First-principles data

| Formula | Symmetry | Method | Remark | Result |
|---|---|---|---|---|
| Tl3Sc2InSe6 | C2/m | r2SCAN+rVV10 | - | principal component of the electric field gradient at the scandium site 0.079 ×10²¹ V/m²; electric field gradient asymmetry η at the scandium nucleus 0.22; abs(CQ) for Sc 0.419 MHz; frequency of the uppermost Sc NQR line 0.089 MHz; principal component of the electric field gradient at the indium site -0.32 ×10²¹ V/m²; electric field gradient asymmetry η at the indium nucleus 0.19 |
| tetragonal Ga2TeSe2 | No. 109 | r2SCAN+rVV10 | - | principal component of the electric field gradient at the selenium site -10.1 ×10²¹ V/m²; electric field gradient asymmetry η at the selenium nucleus 0.06 |
| orthorhombic PtPd2Ca2 | No. 71 | r2SCAN meta-GGA | - | C44 21.3 GPa; C55 12.4 GPa; C66 47.5 GPa |
| hexagonal CuBiO2 | No. 194 | r2SCAN meta-GGA | - | electron effective mass in the ab plane 0.42 m_e; c-axis electron effective mass 0.46 m_e |
| Ta2Mo5 | R-3m | r2SCAN meta-GGA | - | B0 255 GPa |
| monoclinic AlRuTi6 | No. 12 | r2SCAN meta-GGA | metallic, and in good metals electrons carry most of the heat | Pugh's ductility index (B/G) 1.99; longitudinal wave velocity 6.36 km s⁻¹; transverse sound velocity 3.49 km s⁻¹; vm 3.89 km s⁻¹; Debye temperature (ΘD) 458 K; amorphous limit of the lattice thermal conductivity 1.2 W/(m K) |
| CrPd3H | Pm-3m | r2SCAN meta-GGA | - | average QTAIM charge of Cr 0.98 e; average QTAIM charge of Pd -0.30 e; average QTAIM charge of H -0.08 e |
| triclinic CrMn3P6Te2O24 | No. 1 | r2SCAN+U | - | C45 -1.3 GPa; C46 3.6 GPa; C56 -12.8 GPa |
| tetragonal Sn2Pd9Ti | No. 123 | r2SCAN meta-GGA | - | average QTAIM charge of Ti 1.60 e; average QTAIM charge of Pd -0.37 e; average QTAIM charge of Sn 0.86 e |
| La2Cu4Ge3Si | P-4m2 | r2SCAN meta-GGA | - | average QTAIM charge of La 1.53 e; average QTAIM charge of Cu -0.29 e; average QTAIM charge of Ge -0.54 e; average QTAIM charge of Si -0.29 e |
| orthorhombic Zn3Cr | No. 63 | r2SCAN with spin–orbit coupling | - | MAE per unit volume 0.073 MJ/m³; magnetic anisotropy energy (MAE) 0.026 meV per magnetic atom |
| monoclinic UBa2Li2S5 | No. 12 | r2SCAN meta-GGA | - | density-of-states mass of conduction electrons 8.7 m_e; Nc at 300 K 6.5e+20 cm⁻³; gap to the next-higher conduction band in the same spin channel 0.12 eV; effective mass (holes) 2.3 m_e; valence-band density-of-states effective mass 3.1 m_e; hole effective density of states (Nv) at 300 K 1.4e+20 cm⁻³ |
| tetragonal Ti2Ca2SrO7 | No. 136 | r2SCAN meta-GGA | - | formation energy from the elements -3.40 eV/atom |
| tetragonal CoV2B2 | No. 127 | r2SCAN meta-GGA | - | local magnetic moment on V 0.47 Bohr magnetons; local magnetic moment on Co 1.42 Bohr magnetons; local magnetic moment on B -0.04 Bohr magnetons |
| Ca4Mg3 | P6/mmm | r2SCAN meta-GGA | - | ε2^inter(3 eV) 2.0; ε2^inter(5 eV) 3.1 |
| K3LiCd2H8 | P-3m1 | r2SCAN meta-GGA | - | average atomic basin volume of potassium from Bader analysis 21.5 Å^3; average atomic basin volume of lithium from Bader analysis 4.1 Å^3; average atomic basin volume of cadmium from Bader analysis 24.2 Å^3; average atomic basin volume of hydrogen from Bader analysis 13.3 Å^3 |
| tetragonal Ni4ScBaP4 | No. 123 | r2SCAN meta-GGA | - | electron occupation of the 3p subshell per phosphorus atom 4.0; occupied P 3p band center relative to the Fermi level -4.63 eV |
| tetragonal SnZn2Rh4Zr | No. 123 | r2SCAN meta-GGA | - | ε2^inter(0.5 eV) 40; ε2^inter(0.75 eV) 33; ε2^inter(1 eV) 25; ε2^inter(1.25 eV) 27; ε2^inter(1.5 eV) 22; ε2^inter(2 eV) 25 |
| tetragonal ReMnMg2N4 | No. 121 | r2SCAN meta-GGA | - | formation energy from the elements -0.63 eV/atom |
| Ca3Cu2Sn2P4 | P-3m1 | HSE06 hybrid DFT | - | computed band gap 0.24 eV |
| hexagonal Ag6Ca2Sr | No. 191 | r2SCAN meta-GGA | - | density of states at the Fermi level 0.35 per eV per atom |
| tetragonal ZnH2Cl2 | No. 131 | r2SCAN+rVV10 shifted to the HSE06 gap | - | refractive index extrapolated to infinite wavelength 1.66; clamped-ion dielectric permittivity ε(∞) 2.76; refractive index n (λ = 589 nm) 1.68; long-wavelength birefringence 0.017; birefringence (λ = 589 nm) 0.019; Abbe number 46 |
| cubic Ta2Ca2O6F | No. 227 | HSE06 hybrid DFT | - | maximum magnitude of the atomic-sphere moment μ(Ta) 0.16 Bohr magnetons |
| rhombohedral NaSn2As3O12 | No. 167 | r2SCAN meta-GGA | - | formation energy relative to the convex hull 6 meV atom⁻¹; cohesive energy 4.38 eV/atom; ρ 4.22 g/cm³; E_form (SOC) -1.585 eV/atom |